First-principles data

Q: What does r²SCAN give for C4HfNb2U (No. 160)?
A: The shear modulus μ is 157 GPa and the modulus of elasticity is 384 GPa.

Q: What does r2SCAN+rVV10 give for B2 ScZn?
A: The magnetization M is 0.0 Bohr magnetons per atom.

Q: What does r²SCAN give for Co3RuO8 (Immm)?
A: The magnetization M is 0.1 Bohr magnetons per atom.

Task: estimate the r2SCAN+rVV10 result for HfSi6Te8 (No. 148).
Answer: magnetization M 0.0 Bohr magnetons per atom